Computed values

According to r2SCAN+rVV10, Bi<sub>2</sub>GeO<sub>5</sub> (310) (#36) has a surface energy of 0.91 J/m².

At the r2SCAN+rVV10 level, In<sub>7</sub>GaSb<sub>8</sub> (311) (#216) shows a surface energy of 0.64 J/m².

According to DFT-r2SCAN, the (01-18) surface of Sc5Se4S (R-3m) has a surface energy of 0.83 J/m².

According to DFT-r2SCAN, MgNiP (210) (#62) (spin polarisation off) has a surface energy of 0.96 J/m².

According to DFT-r2SCAN, the (10-10) surface of Nb5Si3B (P63/mcm) has a surface energy of 2.33 J/m².

At the DFT-r2SCAN level, LiGdTe<sub>2</sub> (0001) (#166) shows a surface energy of 0.22 J/m².

According to r2SCAN+rVV10, CsAg<sub>3</sub>Te<sub>2</sub> (111) (#12) has a surface energy of 0.37 J/m².

At the DFT-r2SCAN level, Sc<sub>2</sub>ZrCo<sub>9</sub> (02-21) (#166) shows a surface energy of 2.16 J/m².

At the r2SCAN+rVV10 level, Ho<sub>2</sub>FeAl<sub>3</sub> (21-31) (#166) shows a surface energy of 1.69 J/m².

At the DFT-r2SCAN level, the (111) surface of CuNi2O4 (Fd-3m) shows a surface energy of 1.29 J/m².

At the DFT-r2SCAN level, Hg<sub>4</sub>Te<sub>3</sub>S (114) (#115) shows a surface energy of 0.14 J/m².

According to DFT-r2SCAN, the (100) surface of La2B3C2 (Cmmm) has a surface energy of 1.18 J/m².

According to r2SCAN+rVV10, Sc<sub>2</sub>OI<sub>3</sub> (401) (#12) has a surface energy of 0.14 J/m².

At the DFT-r2SCAN level, HfMoN<sub>2</sub> (10-12) (#194) shows a surface energy of 0.58 J/m².

According to DFT-r2SCAN, Ca<sub>2</sub>YIr<sub>4</sub>Ge<sub>4</sub> (103) (#121) (remark: perhaps lowered by a distortion) has a surface energy of 1.40 J/m².

At the r2SCAN+rVV10 level, the (110) surface of HgCd3Te4 (I-42m) shows a surface energy of 0.34 J/m².